First-principles data

Within PBEsol+U+V (U and V by linear response), GdMn2O5 (space group Pbam) (element: Mn) is found to have a largest atomic magnetic moment from PBEsol+U+V of 6.82 μB. Within r2SCAN+rVV10, LiMg6Ga2AlTe9 (space group P2/c) is found to have a D_calc of 4.05 g/cm³, an energy relative to the most stable decomposition products of 15 meV atom⁻¹ and a crystal binding energy relative to isolated atoms of 3.21 eV atom⁻¹. Within HSE06, ordered CaSn₀.₅Si₀.₅O₂I (space group P1̄, #2) is found to have a calculated smallest direct gap of 4.26 eV and a calculated band-gap energy (incl. SOC) of 4.09 eV. Rb₂Mg₃Te₄ (space group Ibam, #72) was studied in r2SCAN+rVV10, where its modulus of elasticity in shear equals 10 GPa and its Young's modulus E equals 25 GPa. GeAs2Te4 (space group Cm) was studied in r2SCAN+rVV10, where its D_calc equals 6.30 g/cm³, its energy relative to the most stable decomposition products equals 18 meV atom⁻¹ and its crystal binding energy relative to isolated atoms equals 2.89 eV atom⁻¹. In the lab, GeAs2Te4 (trigonal, R-3m) shows a density of 6.26 g/cm³ (X-ray density). Ag3PbGe2Si2P6 (space group Fmm2) was studied in HSE06, where its calculated energy gap equals 0.84 eV. Within r2SCANh, ordered In₀.₄Al₀.₆As (space group Imm2, #44) is found to have an optical dielectric constant of 9.00, a lowest zone-center optical phonon frequency of 54 cm^-1 and a highest Γ-point phonon frequency including LO–TO splitting of 381 cm^-1. Within r2SCAN+rVV10, BaSr2AlP3 (space group Cmce) is found to have a calculated energy gap of 1.22 eV. Ge₁₇Se₃ (space group Pmma, #51) was studied in HSE06, where its heat of formation equals -0.05 eV atom⁻¹. ordered HfGe₀.₅Si₀.₅Te (space group Pccm, #49) was studied in r2SCAN, where its resistivity ρ at 300 K equals 17.2 μΩ·cm. Within r2SCAN, BaCo₂Al₉ (space group P6/mmm, #191) is found to have an electrical resistivity due to phonon scattering at room temperature in the direction of highest conductivity, calculated with r²SCAN of 8.92 μΩ·cm, a ρ_max/ρ_min over crystal directions in r2SCAN of 2.36, a phonon-limited resistivity at 77 K from the Ziman formula (r2SCAN) of 1.70 μΩ·cm, a phonon-limited (1/ρ)(dρ/dT) at room temperature from r2SCAN of 0.393 % per K, a Drude mean free time of electrons at room temperature from the r2SCAN functional of 34.0 fs and a r2SCAN plasma frequency of 3.15 eV. LiTa₄C₄ (space group I4/m, #87) was studied in anisotropic Eliashberg theory in r2SCAN, where its anisotropic Eliashberg Tc (r2SCAN) equals 1.2 K.